A C atom (bonded to 3 H and C; one of 2 alike) of intact adsorbed InMe2(OiPr) on hydroxylated α-cristobalite SiO2(101) (single silanols, 4.9 OH/nm²) (coverage 0.61 × 10¹⁴ cm⁻²) was studied in r2SCAN ΔSCF on r2SCAN+rVV10 geometries (remark: not checked against measurements; at best metastable, as a reacted form is lower), where its core-level C 1s binding-energy shift (relative to C bonded to 3 H and C in gaseous InMe2(OiPr), a mean over 2 such atoms) equals 0.13 eV, its initial-state part of the C 1s shift (relative to C bonded to 3 H and C in gaseous InMe2(OiPr), a mean over 2 such atoms) equals 0.75 eV and its final-state (screening) part of the C 1s shift (relative to C bonded to 3 H and C in gaseous InMe2(OiPr), a mean over 2 such atoms) equals -0.62 eV.

The H_{i}-S_{C} complex in 4H-carborundum (space group P6_3mc, No. 186) (4H polytype, charge +1, on the C site with 4 Si at 1.89 Å, atom: C with 4 Si at 1.85 to 1.90 Å, 3.1 Å from the defect) was studied in PBEsol ΔSCF on r2SCAN geometries (remark: such values missed their lab check), where its C 1s binding energy shift with respect to the corresponding site in the pristine bulk equals 0.55 eV and its C 1s core-level binding energy shift relative to the average over C sites in the perfect crystal equals 0.52 eV.

Within PBEsol ΔSCF on r2SCAN+rVV10 geometries, a C atom (in CHO2; bonded to H and 2 O) of the adsorbed product of the step OH* + HCOOH → O2CH* + H2O on hydroxylated wurtzite ZnO(0001), with 5.6 bridging OH per nm² (coverage 0.92 per nm²) (remark: not checked against measurements; the slab has an unscreened polarization field; the product may have lower forms; less sure, as electrons probably drifted into a level that the hole pulls down) is found to have a C 1s core-level shift relative to C bonded to H and 2 O in gas-phase HCOOH of -3.86 eV.

Within r2SCAN ΔSCF on r2SCAN+rVV10 geometries, a C atom (bonded to 3 H and C) of intact adsorbed EtSH on hydroxylated (1-102)-oriented α-Al2O3 slab with 4.1 singly coordinated and 4.1 bridging OH groups per nm² (coverage 0.82 × 10¹⁴ cm⁻²) (remark: not checked against measurements; at best metastable, as a reacted form is lower) is found to have a C 1s binding energy shift relative to C bonded to 3 H and C in gas-phase ethanethiol of -0.75 eV, an initial-state part of the C 1s shift (relative to C bonded to 3 H and C in gaseous EtSH) of 0.21 eV and a final-state (screening) part of the C 1s shift (relative to C bonded to 3 H and C in gaseous EtSH) of -0.96 eV.

Within r2SCAN ΔSCF on r2SCAN+rVV10 geometries, a C atom (in C2H5; bonded to 2 H and C, and to Pt of the surface) of the adsorbed product of the step ZnEt2 → ZnEt* + Et* on bare (111)-oriented platinum surface (coverage 0.94 × 10¹⁴ cm⁻²) (remark: not checked against measurements; the program warned about the relaxation's electronic state; the product may have lower forms) is found to have a ΔBE (C 1s, adsorbate-free surface WF added) vs. C bonded to 3 H and C in DEZn gas of -1.46 eV, an initial-state part of the C 1s shift (relative to C bonded to 3 H and C in gaseous ZnEt2, after adding the adsorbate-free surface's work function) of 1.92 eV and a final-state (screening) part of the C 1s shift (relative to C bonded to 3 H and C in gaseous ZnEt2, after adding the adsorbate-free surface's work function) of -3.38 eV.

A C atom (bonded to H and 2 C, and to 2 Ru of the surface) of intact adsorbed ZrCp(NMe2)3 on bare (0001)-oriented ruthenium surface (coverage 0.99 × 10¹⁴ cm⁻²) was studied in r2SCAN ΔSCF on r2SCAN+rVV10 geometries (remark: not checked against measurements; partly dissociated, with a bond stretched by over 18%), where its core-level C 1s binding-energy shift (relative to C bonded to H, 2 C and Zr in gaseous ZrCp(NMe2)3, after adding the adsorbate-free surface's work function) equals -0.41 eV, its initial-state part of the C 1s shift (relative to C bonded to H, 2 C and Zr in gaseous ZrCp(NMe2)3, after adding the adsorbate-free surface's work function) equals 2.28 eV and its final-state (screening) part of the C 1s shift (relative to C bonded to H, 2 C and Zr in gaseous ZrCp(NMe2)3, after adding the adsorbate-free surface's work function) equals -2.69 eV.

A C atom (bonded to 2 H, N and C) of intact adsorbed EtNH2 on adsorbate-free Si(100) with buckled Si-Si dimers in a p(2×2) arrangement (coverage 0.85 × 10¹⁴ cm⁻²) was studied in PBEsol ΔSCF on r2SCAN+rVV10 geometries (remark: not checked against measurements), where its core-level C 1s binding-energy shift (relative to C bonded to 2 H, N and C in gaseous EtNH2) equals 0.02 eV.

Within r2SCAN ΔSCF on r2SCAN+rVV10 geometries, a C atom (in CH3In; bonded to 3 H and In) of the adsorbed product of the step InMe2* → InMe* + Me* (earlier: InMe3 dissociates at its bond to Me) on bare Ge(100), with buckled dimers (p(2×2)) (coverage 0.78 per nm²) (remark: not checked against measurements; the product may have lower forms) is found to have a ΔBE(C 1s) vs. C bonded to 3 H and In in InMe3(g) of -1.13 eV, a ΔBE_initial(C 1s) vs. C bonded to 3 H and In in gas-phase InMe3 of 1.01 eV and a ΔBE_FS(C 1s) vs. C bonded to 3 H and In in gas-phase In(CH3)3 of -2.14 eV.

Within r2SCAN ΔSCF on r2SCAN+rVV10 geometries, a C atom (bonded to 3 H and C; one of 3 alike) of intact adsorbed GaEt3 on bare MgO(100) (coverage 0.71 per nm²) (remark: not checked against measurements) is found to have a ΔBE(C 1s) vs. C bonded to 3 H and C in GaEt3(g) of -1.20 eV, an initial-state part of the C 1s shift (relative to C bonded to 3 H and C in gaseous GaEt3) of -0.36 eV and a final-state (screening) part of the C 1s shift relative to C bonded to 3 H and C in gaseous GaEt3 of -0.84 eV.

Within r2SCAN ΔSCF on r2SCAN+rVV10 geometries, a C atom (bonded to 2 H, N and C; C-N 1.48 Å, C-C 1.52 Å) of intact adsorbed Hf(NEtMe)4 on monoclinic HfO2 (-111) surface after fluorination (18.3 × 10¹⁴ F atoms/cm²) (coverage 0.76 × 10¹⁴ cm⁻²) (remark: not checked against measurements; the surface is metastable, as it has a lower form; a bond of the surface opens) is found to have a C 1s CLS relative to C bonded to 2 H, one N and one C in an isolated Hf(NEtMe)4 molecule of 1.60 eV, a ΔEIS(C 1s) relative to C bonded to 2 H, N and C in gaseous Hf(NEtMe)4 of 2.40 eV and a ΔBE_FS of C 1s relative to C bonded to 2 H, N and C in gaseous Hf(NEtMe)4 of -0.80 eV.

Within r2SCAN ΔSCF on r2SCAN+rVV10 geometries, a C atom (in C2H5O; bonded to 3 H and C) of reacted EtOH (split into C2H5O (on Ti) and H (on Ti)) on bare (0001)-oriented titanium surface (coverage 0.84 × 10¹⁴ cm⁻²) (remark: not checked against measurements; other products may be lower) is found to have a core-level C 1s binding-energy shift (relative to C bonded to 3 H and C in gaseous EtOH, after adding the adsorbate-free surface's work function) of -0.98 eV, an initial-state part of the C 1s shift (relative to C bonded to 3 H and C in gaseous EtOH, after adding the adsorbate-free surface's work function) of 1.40 eV and a final-state (screening) part of the C 1s shift (relative to C bonded to 3 H and C in gaseous EtOH, after adding the adsorbate-free surface's work function) of -2.38 eV.

Within HSE06 ΔSCF on r2SCAN geometries, the Ti_{Zr}-C_{O} complex in m-zirconium oxide (charge -2, on the O site with 4 Zr at 2.15 to 2.27 Å, atom: C with 1 Ti at 1.90 Å and 3 Zr at 2.17 to 2.22 Å, part of the defect) (remark: such values missed their lab check) is found to have a C 1s core-level binding energy shift relative to interstitial C in charge state +4 of -12.00 eV.